DFT results

Task: estimate the SevenNet-0 (machine-learned potential) result for Al<sub>2</sub>Ge<sub>3</sub>La<sub>2</sub>Pb (#156).
Answer: formation enthalpy -0.5 eV/atom

Task: estimate the r²SCAN result for the (1 0 0) surface plane of CsCuF<sub>3</sub> (#140) (9.7 Å film).
Answer: workfunction 5.8 eV

Task: estimate the r²SCAN+rVV10 result for ordered Al<sub>0.5</sub>Ga<sub>1.5</sub>Te<sub>5</sub> (#8).
Answer: average volume per atom 33 Å³/atom

Q: What does r²SCAN give for Ca2Nb2O7 (C2/m) (remark: doubtful)?
A: The hole conductivity effective mass (directional harmonic mean) is 1.921 mₑ.

Q: What does r²SCAN+SOC give for the (0 1 0) surface plane of Au<sub>2</sub>PdSn<sub>4</sub> (#12) (6.3 Å film)?
A: The workfunction is 4.5 eV.

Task: estimate the BEEF-vdW result for a neutral Pt vacancy (V<sub>Pt</sub>) (14-fold site) in Ge<sub>4</sub>Ni<sub>4</sub>Pt<sub>3</sub> (#156) (33-atom cell).
Answer: D(E) averaged from about 0.4 eV below to about 0.4 eV above E<sub>F</sub> 0.490 states/eV per atom

Task: estimate the LDA result for a neutral Ge vacancy (V<sub>Ge</sub>) (site 1 of 2) in FeGe<sub>3</sub>Mn<sub>2</sub> (#65) (36-atom cell) (remark: doubtful).
Answer: total magnetization of the cell 36.69 μ_B

Q: What does SOGGA11 give for a neutral Cu interstitial in CsBiO2 (C2/c) (32-atom cell, from the pure elements) (remark: doubtful: it includes the strain energy of another functional's geometry)?
A: The formation enthalpy is 3.3 eV.

Task: estimate the r²SCAN+D4 result for CaRb<sub>2</sub>S<sub>4</sub>Zn<sub>2</sub> (#12).
Answer: static k value 9

Task: estimate the HSE06 result for neutral antisite Ca on the Ba sublattice (Ca<sub>Ba</sub>) in BaCaSe<sub>4</sub>Sr<sub>2</sub> (#10) (32-atom cell, from the pure elements).
Answer: formation enthalpy 0.1 eV

Task: estimate the PET-OMat-S (machine-learned potential) result for the (1 0 0) surface plane of Ga<sub>3</sub>Sr<sub>2</sub> (#43) (7.8 Å film).
Answer: surface energy γ 0.5 J/m2

Q: What does HSE06 give for a Sc-on-Hf substitution (Sc<sub>Hf</sub>) in vacancy-ordered double perovskite Cl<sub>6</sub>HfRb<sub>2</sub> (1 in 4) (remark: doubtful: it includes the strain energy of another functional's geometry)?
A: The substitutional energy is 2.7 eV.

Q: What does SOGGA give for the (11-20) surface plane of CoNiSi<sub>3</sub>Ta (#160) (3.9 Å film)?
A: The D(E) averaged from about 0.2 eV below to about 0.2 eV above E<sub>F</sub> is 0.574 states/eV per atom.

Task: estimate the r²SCAN+SOC result for NiSi<sub>3</sub>Sr (#107).
Answer: D(E) averaged from about 0.4 eV below to about 0.4 eV above E<sub>F</sub> 0.309 states/eV per atom

Task: estimate the HSE06 result for the (1 1 0) surface plane of AlTi<sub>2</sub>W (#123) (6.8 Å film).
Answer: D(E) averaged from about 0.2 eV below to about 0.2 eV above E<sub>F</sub> 0.925 states/eV per atom

Q: What does r²SCAN give for the (0 0 1) surface plane of Pt<sub>4</sub>Sn (#74) (14.7 Å film)?
A: The workfunction is 5.0 eV.

Q: What does PBEsol give for Ir<sub>2</sub>Mo (#63)?
A: The formation enthalpy is -0.3 eV/atom.

Q: What does r²SCAN+D3(BJ) give for S<sub>5</sub>Se<sub>3</sub>Ta<sub>2</sub>W<sub>2</sub> (#156)?
A: The D(E) averaged from about 0.4 eV below to about 0.4 eV above E<sub>F</sub> is 0.329 states/eV per atom.

Q: What does r²SCAN give for a neutral Ag vacancy (V<sub>Ag</sub>) in Ag<sub>2</sub>Ba<sub>4</sub>Ga (#166) (28-atom cell)?
A: The D(E) averaged from about 0.4 eV below to about 0.4 eV above E<sub>F</sub> is 0.782 states/eV per atom.

Task: estimate the MACE-MPA-0 (machine-learned potential) result for IrCrTi2 (P4/mmm).
Answer: average volume per atom 14 Å³/atom

Task: estimate the r²SCAN result for the (11-20) surface plane of BaNiSn<sub>2</sub> (#166) (4.3 Å film).
Answer: surface energy γ 0.7 J/m2

Task: estimate the PBEsol result for a Mn-on-vanadium substitution (Mn<sub>V</sub>) (site 1 of 2) in bixbyite-type O<sub>3</sub>V<sub>2</sub> (1 in 16).
Answer: substitutional energy 1.5 eV

Task: estimate the r²SCAN-L result for a neutral P-on-Sb antisite in SbP (P-1) (36-atom cell) (remark: doubtful: the cells may differ in a second way, such as a distortion that only some of them made, so their differences needn't come from the stated change).
Answer: D(E) averaged from about 0.4 eV below to about 0.4 eV above E<sub>F</sub> 0.144 states/eV per atom

Q: What does HSE06 give for Hf2TiVN4 (R-3m) (remark: doubtful: it includes the strain energy of another functional's geometry)?
A: The formation enthalpy is -1.6 eV/atom.

Task: estimate the LDA result for the (1 1 0) surface plane of CuMg<sub>2</sub>Sc<sub>3</sub> (#123) (4.6 Å film).
Answer: workfunction 3.5 eV

Task: estimate the r²SCAN result for Co<sub>2</sub>Ir<sub>2</sub>Ru (#166).
Answer: magnetic moment per atom 1.0 μ_B/atom

Q: What does PBEsol+DMFT give for FeSi<sub>2</sub> (#64)?
A: The largest screened d-shell local moment in the paramagnetic phase is 0.062 μ_B and the largest instantaneous d-shell magnetic moment is 1.554 μ_B.

Q: What does PET-OMat-S (machine-learned potential) give for FeHf<sub>2</sub>Se<sub>2</sub>TiZr<sub>3</sub> (#8)?
A: The average volume per atom is 19 Å³/atom.

Q: What does HSE06 give for a S-on-Se substitution (S<sub>Se</sub>) in ScSe<sub>2</sub>Y (#166) (1 in 14)?
A: The substitutional energy is -0.8 eV.

Task: estimate the optB88-vdW result for hexagonal BaFeO<sub>3</sub> (remark: doubtful: it includes the strain energy of another functional's geometry).
Answer: formation enthalpy -2.5 eV/atom

Q: What does r²SCAN+D3(BJ) give for a Rh-on-Zn substitution (Rh<sub>Zn</sub>) in orthorhombic N<sub>2</sub>SiZn (1 in 8)?
A: The total magnetization of the cell is 3 μ_B and the highest spin magnetic moment among all atomic sites is 1.775 μ_B.

Task: estimate the BEEF-vdW result for S<sub>8</sub>TaZr<sub>3</sub> (#166) (remark: doubtful: it includes the strain energy of another functional's geometry).
Answer: formation enthalpy -1.4 eV/atom